Simulation summary

## Ru(acac)3 adsorbed on bare Ru(0001), coverage 0.63 per nm², intact
rev-vdW-DF2 results
remark: partly dissociated, with a bond stretched by over 18%
shortest bond from adsorbed Ru to substrate Ru: 2.64 Å